Relaxed structures from a DFT study of O on N's site next to a vacancy of Ga in GaN (P63mc)

They can include metastable forms and reference structures, such as a clean host or a free molecule. Learned potentials proposed many of the starting structures, and made any amorphous part.

A periodic cell (Ga77N77O, charge +1, net moment 1 μB), relaxed in HSE06:
155
Lattice="11.1438 -2.7574 5.1846 -1.592 -8.2721 10.3692 6.3679 -5.5148 -10.3692" pbc="T T T"
N 7.96 -6.435 -8.416
Ga 6.369 -7.352 -7.777
N 9.551 -7.352 -5.82
N 12.738 -7.355 -5.834
N 6.371 -7.349 -5.819
N 4.779 -4.592 -5.828
Ga 6.371 -9.195 -5.2
Ga 4.771 -6.431 -5.2
Ga 7.961 -6.43 -5.192
Ga 11.15 -6.432 -5.2
N 6.372 -9.197 -3.246
N 9.549 -9.198 -3.246
N 12.733 -9.19 -3.232
N 15.919 -9.193 -3.23
N 4.772 -6.429 -3.246
N 7.961 -6.42 -3.204
N 11.149 -6.43 -3.247
N 3.187 -3.674 -3.234
N 6.367 -3.674 -3.227
Ga 4.778 -10.11 -2.6
Ga 7.96 -10.114 -2.603
Ga 11.143 -10.111 -2.598
Ga 14.326 -10.112 -2.598
Ga 6.366 -7.354 -2.647
Ga 9.556 -7.354 -2.647
Ga 12.738 -7.351 -2.599
Ga 15.917 -7.354 -2.597
Ga 4.775 -4.596 -2.604
Ga 7.961 -4.576 -2.618
N 6.153 -7.484 -0.719
N 9.768 -7.484 -0.72
O 7.961 -4.393 -0.707
N 6.366 -12.872 -0.642
N 4.77 -10.123 -0.642
N 7.959 -10.123 -0.642
N 11.151 -10.121 -0.642
N 14.326 -10.109 -0.645
N 3.175 -7.351 -0.643
N 12.747 -7.349 -0.642
N 4.794 -4.59 -0.646
N 11.128 -4.591 -0.646
N 3.184 -1.836 -0.642
Ga 4.772 -11.963 -0.003
Ga 7.958 -11.966 -0.001
Ga 11.15 -11.96 -0.004
Ga 14.33 -11.945 -0.005
Ga 6.372 -9.254 0.023
Ga 9.546 -9.254 0.023
Ga 12.738 -9.191 -0.004
Ga 4.735 -6.402 0.02
Ga 11.186 -6.402 0.02
Ga 14.338 -6.429 -0.004
Ga 3.186 -3.667 -0.003
Ga 6.349 -3.644 -0.005
Ga 1.591 -0.921 -0.002
N 11.146 -11.954 1.95
N 1.589 -6.434 1.949
N 3.19 -3.677 1.95
N 6.374 -3.676 1.932
N 9.547 -3.677 1.933
N 9.55 -14.706 1.952
N 4.775 -11.955 1.951
N 7.958 -11.951 1.954
N 14.331 -11.947 1.951
N 3.185 -9.191 1.951
N 6.366 -9.207 1.96
N 9.552 -9.207 1.959
N 12.735 -9.19 1.95
N 4.768 -6.431 1.955
N 11.152 -6.431 1.957
N 7.96 -6.445 2.21
Ga 6.367 -12.871 2.592
Ga 9.553 -12.868 2.589
Ga 12.74 -12.868 2.589
Ga 4.764 -10.123 2.595
Ga 7.959 -10.121 2.607
Ga 11.155 -10.123 2.593
Ga 14.329 -10.11 2.584
Ga 3.17 -7.356 2.593
Ga 6.315 -7.388 2.603
Ga 9.605 -7.388 2.603
Ga 12.75 -7.355 2.592
Ga 1.594 -4.596 2.585
Ga 4.779 -4.592 2.593
Ga 11.143 -4.591 2.595
Ga 7.961 -4.548 2.598
Ga 3.183 -1.837 2.59
Ga 6.369 -1.829 2.584
N 14.326 -15.631 4.538
N 9.554 -12.865 4.543
N 12.738 -12.868 4.542
N 1.587 -10.108 4.542
N 4.773 -10.112 4.547
N 11.143 -10.113 4.543
N 3.183 -7.352 4.543
N 12.744 -7.351 4.544
N 1.594 -4.598 4.537
N 4.781 -4.595 4.54
N 7.96 -4.59 4.549
N 11.141 -4.595 4.543
N 6.37 -12.866 4.551
N 7.959 -10.112 4.553
N 6.361 -7.359 4.552
N 9.562 -7.359 4.552
Ga 12.737 -14.707 5.178
Ga 7.964 -11.95 5.183
Ga 11.147 -11.951 5.182
Ga 4.775 -11.948 5.181
Ga 14.326 -11.95 5.181
Ga 3.18 -9.189 5.182
Ga 6.364 -9.198 5.19
Ga 9.553 -9.198 5.189
Ga 12.726 -9.189 5.183
Ga 1.591 -6.434 5.181
Ga 4.77 -6.432 5.186
Ga 7.96 -6.436 5.178
Ga 11.151 -6.43 5.187
Ga 3.184 -3.682 5.17
Ga 6.365 -3.672 5.187
Ga 9.554 -3.676 5.189
N 12.736 -14.706 7.132
N 7.963 -11.947 7.144
N 11.144 -11.948 7.136
N 3.181 -9.19 7.134
N 6.366 -9.192 7.14
N 9.552 -9.19 7.138
N 1.591 -6.436 7.135
N 4.774 -6.433 7.136
N 7.96 -6.434 7.13
N 11.147 -6.432 7.137
Ga 9.557 -12.869 7.764
Ga 12.735 -12.869 7.771
Ga 1.59 -10.107 7.773
Ga 4.772 -10.102 7.774
Ga 7.961 -10.103 7.775
Ga 11.142 -10.109 7.774
Ga 0 -7.353 7.772
Ga 3.183 -7.352 7.773
Ga 6.369 -7.35 7.771
Ga 9.552 -7.35 7.77
N 4.771 -10.094 9.727
N 7.966 -10.095 9.727
N 11.143 -10.107 9.727
N 3.184 -7.351 9.727
N 6.373 -7.35 9.724
N 9.553 -7.346 9.723
Ga 7.982 -11.917 10.365
Ga 11.145 -11.94 10.364
Ga 3.178 -9.183 10.367
Ga 6.37 -9.183 10.363
Ga 9.558 -9.179 10.364
N 11.138 -11.95 12.317
N 6.37 -9.191 12.316
N 9.554 -9.191 12.318
Ga 7.962 -10.101 12.954

A periodic cell (Ga77N77O, charge -1, net moment 1 μB), relaxed in HSE06:
155
Lattice="11.1438 -2.7574 5.1846 -1.592 -8.2721 10.3692 6.3679 -5.5148 -10.3692" pbc="T T T"
N 7.961 -6.436 -8.416
Ga 6.368 -7.353 -7.778
N 9.548 -7.353 -5.823
N 12.734 -7.353 -5.83
N 6.369 -7.35 -5.827
N 4.775 -4.594 -5.828
Ga 6.37 -9.19 -5.19
Ga 4.771 -6.436 -5.189
Ga 7.953 -6.433 -5.182
Ga 11.146 -6.434 -5.198
N 6.372 -9.2 -3.254
N 4.77 -6.429 -3.253
N 9.545 -9.197 -3.248
N 12.726 -9.188 -3.227
N 15.919 -9.192 -3.226
N 7.953 -6.422 -3.221
N 11.143 -6.431 -3.246
N 3.186 -3.676 -3.23
N 6.364 -3.675 -3.233
Ga 4.786 -10.102 -2.581
Ga 7.951 -10.108 -2.595
Ga 11.135 -10.109 -2.592
Ga 14.322 -10.117 -2.605
Ga 12.73 -7.352 -2.593
Ga 15.917 -7.354 -2.595
Ga 9.534 -7.35 -2.637
Ga 4.776 -4.607 -2.597
Ga 7.956 -4.589 -2.622
Ga 6.355 -7.361 -2.541
N 9.772 -7.485 -0.726
N 6.265 -7.426 -0.69
O 7.97 -4.33 -0.738
N 6.365 -12.879 -0.639
N 4.767 -10.142 -0.635
N 7.952 -10.125 -0.643
N 11.143 -10.12 -0.636
N 14.322 -10.109 -0.648
N 3.161 -7.347 -0.635
N 12.742 -7.347 -0.637
N 4.794 -4.598 -0.646
N 11.126 -4.591 -0.643
N 3.183 -1.843 -0.638
Ga 4.771 -11.955 -0.001
Ga 7.949 -11.951 0
Ga 11.146 -11.956 -0.002
Ga 14.329 -11.944 -0.002
Ga 3.197 -9.186 -0.011
Ga 9.525 -9.236 0.03
Ga 12.732 -9.192 0
Ga 6.367 -9.148 -0.01
Ga 4.831 -6.464 -0.011
Ga 11.166 -6.406 0.036
Ga 14.334 -6.433 0.002
Ga 3.197 -3.688 -0.003
Ga 6.35 -3.667 0.002
Ga 1.589 -0.926 -0.002
N 6.38 -3.678 1.937
N 9.547 -3.672 1.941
N 9.552 -14.708 1.956
N 4.773 -11.956 1.956
N 7.958 -11.953 1.956
N 11.147 -11.953 1.953
N 14.332 -11.947 1.952
N 3.182 -9.194 1.951
N 6.364 -9.203 1.955
N 9.553 -9.204 1.965
N 12.736 -9.193 1.953
N 1.588 -6.437 1.956
N 4.773 -6.437 1.952
N 11.154 -6.434 1.966
N 3.191 -3.679 1.952
N 7.979 -6.438 2.086
Ga 6.413 -7.335 2.544
Ga 6.366 -12.869 2.591
Ga 9.553 -12.867 2.589
Ga 12.742 -12.865 2.593
Ga 4.781 -10.106 2.584
Ga 7.949 -10.105 2.593
Ga 11.144 -10.111 2.596
Ga 14.338 -10.106 2.603
Ga 3.195 -7.351 2.583
Ga 12.738 -7.357 2.597
Ga 9.52 -7.34 2.581
Ga 1.596 -4.599 2.585
Ga 4.79 -4.61 2.579
Ga 7.964 -4.649 2.572
Ga 11.133 -4.598 2.596
Ga 3.184 -1.842 2.589
Ga 6.374 -1.846 2.585
N 14.324 -15.634 4.544
N 6.367 -12.868 4.548
N 9.552 -12.866 4.544
N 12.736 -12.87 4.546
N 1.584 -10.109 4.545
N 4.768 -10.114 4.545
N 11.139 -10.116 4.549
N 3.179 -7.354 4.544
N 12.745 -7.353 4.55
N 1.593 -4.598 4.536
N 4.779 -4.596 4.538
N 11.14 -4.597 4.548
N 7.956 -10.112 4.552
N 6.35 -7.366 4.553
N 9.575 -7.368 4.568
N 7.957 -4.576 4.56
Ga 7.958 -6.439 5.132
Ga 12.736 -14.708 5.179
Ga 4.772 -11.947 5.179
Ga 7.961 -11.946 5.18
Ga 11.148 -11.95 5.182
Ga 3.182 -9.189 5.18
Ga 6.361 -9.187 5.18
Ga 9.551 -9.192 5.186
Ga 12.735 -9.196 5.185
Ga 1.593 -6.434 5.182
Ga 4.78 -6.44 5.176
Ga 11.146 -6.44 5.185
Ga 3.186 -3.685 5.17
Ga 6.37 -3.678 5.183
Ga 9.543 -3.681 5.187
N 12.732 -14.708 7.136
N 11.142 -11.951 7.14
N 7.962 -11.948 7.139
N 3.18 -9.192 7.137
N 6.364 -9.196 7.142
N 9.55 -9.196 7.143
N 1.59 -6.438 7.136
N 4.77 -6.432 7.138
N 7.958 -6.435 7.119
N 11.149 -6.432 7.141
Ga 9.551 -12.871 7.768
Ga 12.739 -12.868 7.771
Ga 1.589 -10.112 7.777
Ga 4.773 -10.109 7.779
Ga 7.958 -10.107 7.779
Ga 11.143 -10.109 7.777
Ga -0.004 -7.352 7.776
Ga 3.181 -7.352 7.776
Ga 6.37 -7.349 7.763
Ga 9.547 -7.349 7.761
N 4.767 -10.097 9.733
N 7.97 -10.089 9.732
N 11.141 -10.108 9.732
N 3.179 -7.353 9.732
N 6.371 -7.351 9.724
N 9.552 -7.344 9.719
Ga 7.978 -11.918 10.378
Ga 11.141 -11.943 10.369
Ga 3.177 -9.187 10.37
Ga 6.367 -9.186 10.364
Ga 9.557 -9.173 10.37
N 11.138 -11.951 12.322
N 6.369 -9.189 12.32
N 9.551 -9.189 12.322
Ga 7.959 -10.111 12.96

A periodic cell (Ga77N77O, charge -2), relaxed in HSE06:
155
Lattice="11.1438 -2.7574 5.1846 -1.592 -8.2721 10.3692 6.3679 -5.5148 -10.3692" pbc="T T T"
N 7.966 -6.432 -8.411
Ga 6.362 -7.353 -7.791
N 9.555 -7.354 -5.828
N 12.738 -7.357 -5.829
N 6.378 -7.344 -5.828
N 4.778 -4.598 -5.828
Ga 6.374 -9.186 -5.186
Ga 4.776 -6.437 -5.192
Ga 7.965 -6.432 -5.191
Ga 11.15 -6.435 -5.187
N 15.919 -9.193 -3.251
N 11.141 -6.443 -3.253
N 6.373 -9.187 -3.227
N 9.553 -9.192 -3.23
N 12.734 -9.191 -3.222
N 4.779 -6.435 -3.232
N 7.962 -6.435 -3.234
N 3.186 -3.679 -3.234
N 6.367 -3.677 -3.234
Ga 4.777 -10.123 -2.602
Ga 7.961 -10.112 -2.594
Ga 11.147 -10.111 -2.589
Ga 14.334 -10.115 -2.601
Ga 6.371 -7.352 -2.59
Ga 15.913 -7.359 -2.605
Ga 9.563 -7.347 -2.599
Ga 12.725 -7.345 -2.576
Ga 4.774 -4.594 -2.594
Ga 7.969 -4.589 -2.621
O 7.716 -4.735 -0.743
N 11.291 -4.686 -0.695
N 6.369 -12.868 -0.636
N 4.776 -10.11 -0.639
N 7.961 -10.111 -0.638
N 11.134 -10.102 -0.636
N 14.338 -10.124 -0.641
N 3.185 -7.357 -0.64
N 6.361 -7.368 -0.636
N 12.749 -7.391 -0.63
N 9.544 -7.341 -0.646
N 4.757 -4.597 -0.639
N 3.192 -1.839 -0.638
Ga 4.769 -11.952 -0.003
Ga 7.957 -11.953 -0.005
Ga 14.333 -11.972 -0.013
Ga 11.138 -11.941 0.001
Ga 6.363 -9.2 -0.002
Ga 9.551 -9.176 -0.004
Ga 12.746 -9.204 -0.004
Ga 7.961 -6.455 0.002
Ga 4.775 -6.436 -0.004
Ga 11.151 -6.388 -0.007
Ga 14.317 -6.427 -0.013
Ga 3.172 -3.677 -0.004
Ga 6.346 -3.664 0.002
Ga 1.592 -0.924 -0.004
N 7.953 -6.43 1.938
N 6.367 -3.685 1.939
N 9.556 -14.709 1.951
N 14.33 -11.952 1.951
N 4.779 -11.948 1.959
N 7.961 -11.949 1.951
N 11.139 -11.944 1.956
N 3.183 -9.193 1.952
N 6.368 -9.193 1.953
N 9.549 -9.185 1.95
N 12.741 -9.199 1.954
N 1.598 -6.434 1.953
N 4.775 -6.436 1.951
N 11.149 -6.445 1.956
N 3.183 -3.678 1.954
N 9.546 -3.681 2.143
Ga 6.369 -12.867 2.593
Ga 9.554 -12.869 2.59
Ga 12.737 -12.875 2.584
Ga 4.773 -10.111 2.592
Ga 7.963 -10.11 2.59
Ga 11.144 -10.106 2.587
Ga 14.33 -10.118 2.588
Ga 3.183 -7.356 2.594
Ga 12.731 -7.351 2.584
Ga 6.372 -7.349 2.588
Ga 9.557 -7.337 2.584
Ga 1.59 -4.598 2.595
Ga 4.781 -4.596 2.589
Ga 7.997 -4.575 2.583
Ga 11.111 -4.576 2.554
Ga 3.187 -1.839 2.588
Ga 6.385 -1.842 2.583
N 6.374 -12.863 4.548
N 9.552 -12.867 4.54
N 12.733 -12.863 4.541
N 4.788 -10.111 4.542
N 7.967 -10.113 4.539
N 11.146 -10.107 4.535
N 6.37 -7.356 4.539
N 9.548 -7.351 4.54
N 12.734 -7.361 4.545
N 3.193 -7.349 4.548
N 1.601 -4.594 4.549
N 4.776 -4.594 4.544
N 14.325 -15.598 4.565
N 1.63 -10.102 4.554
N 7.932 -4.614 4.572
N 11.169 -4.611 4.565
Ga 9.554 -3.677 5.12
Ga 12.738 -14.704 5.187
Ga 14.325 -11.954 5.183
Ga 4.773 -11.948 5.177
Ga 7.967 -11.945 5.2
Ga 11.144 -11.945 5.183
Ga 3.194 -9.191 5.186
Ga 6.376 -9.194 5.184
Ga 9.556 -9.188 5.184
Ga 12.735 -9.194 5.184
Ga 1.585 -6.441 5.183
Ga 4.782 -6.434 5.185
Ga 7.958 -6.436 5.196
Ga 11.143 -6.432 5.184
Ga 3.188 -3.677 5.184
Ga 6.37 -3.678 5.193
N 12.727 -14.701 7.145
N 7.957 -11.952 7.144
N 11.149 -11.94 7.117
N 3.19 -9.191 7.143
N 6.362 -9.192 7.118
N 9.564 -9.195 7.117
N 1.595 -6.434 7.142
N 4.78 -6.434 7.138
N 7.962 -6.447 7.149
N 11.144 -6.441 7.143
Ga 9.555 -12.866 7.834
Ga 12.72 -12.862 7.793
Ga 1.586 -10.107 7.769
Ga 4.788 -10.106 7.772
Ga 7.966 -10.11 7.835
Ga 11.138 -10.116 7.781
Ga -0.01 -7.362 7.768
Ga 3.186 -7.353 7.774
Ga 6.372 -7.369 7.793
Ga 9.553 -7.374 7.795
N 4.783 -10.121 9.725
N 11.157 -10.107 9.729
N 7.957 -9.942 9.675
N 3.182 -7.355 9.731
N 6.34 -7.326 9.739
N 9.582 -7.334 9.741
Ga 11.099 -11.965 10.358
Ga 3.195 -9.197 10.364
Ga 6.413 -9.213 10.362
Ga 9.519 -9.23 10.359
N 11.154 -11.949 12.327
N 6.363 -9.183 12.325
N 9.559 -9.187 12.327
Ga 7.961 -10.151 12.924
